Calculated properties

WC predicts that the Ag5 Au4 In1(100) surface (C2/m, No. 12) (thickness t = 14.5 Å) (remark: doubtful: it includes the strain energy of another functional's geometry) has a surface energy per unit area of 1.4 J m-2.
r²SCAN gives the (11-20) surface of TaWN (P3m1) (7.6 Å film) a surface energy per unit area of 2.4 J m-2.
EAM (force field) gives the Ag1 Pt1 Zr4(101) surface (P4/mmm, No. 123) (thickness t = 9.5 Å) a surface energy per unit area of 1.6 J m-2.
GGA-PBEsol predicts that the Cs1 F7 H1 I1(100) surface (P1̄, No. 2) (thickness t = 10.2 Å) has a surface energy per unit area of 0.1 J m-2.
PET-OMat-S (machine-learned potential) gives the C1 Hf4 N1(100) surface (I4₁md, No. 109) (thickness t = 3.8 Å) a surface energy per unit area of 2.1 J m-2.
HSEsol predicts that the B1 Te4 Zr4(010) surface (C2/m, No. 12) (thickness t = 5.6 Å) (remark: doubtful: it includes the strain energy of another functional's geometry) has a surface energy per unit area of 1.2 J m-2.
LDA predicts that the (100) surface of LaCuIrGe2 (I-4m2) (8.3 Å film) (remark: doubtful: it includes the strain energy of another functional's geometry) has a surface energy per unit area of 1.3 J m-2.
LDA predicts that the (11-20) surface of Ta2CN (P-6m2) (4.5 Å film) (remark: doubtful: it includes the strain energy of another functional's geometry) has a surface energy per unit area of 3.5 J m-2.
LDA predicts that the Ni2 Se3(0001) surface (R3̄c, No. 167) (thickness t = 7.8 Å) (remark: doubtful: it includes the strain energy of another functional's geometry) has a surface energy per unit area of 0.5 J m-2.
HISS predicts that the (111) surface of CaTl3 (Pm-3m) (22.0 Å film) (remark: doubtful: it includes the strain energy of another functional's geometry) has a surface energy per unit area of 0.4 J m-2.
HSE06 predicts that the Al2 La3 Sn2(010) surface (Immm, No. 71) (thickness t = 4.6 Å) (remark: doubtful: it includes the strain energy of another functional's geometry) has a surface energy per unit area of 1.1 J m-2.
PET-OMat-S (machine-learned potential) gives the Ag2 In1 Mg1(110) surface (Fm3̄m, No. 225) (thickness t = 7.0 Å) a surface energy per unit area of 0.6 J m-2.